Formula, Symmetry, Method, Result
Pb3Se2Sn3Te4, Cm, DFT (r2SCAN), cell parameter a 15.12 angstrom; b lattice parameter 4.474 angstrom; unit-cell edge length c 12.79 angstrom
AuNb7, P4/mmm, DFT (r2SCAN), cell parameter a 6.521 angstrom; unit-cell edge length c 3.369 angstrom